Calculated properties

With DFT (PBEsol), we obtain for Ga7N2P4As (space group Cm, No. 8) a calculated HOMO-LUMO gap of 0.000 eV.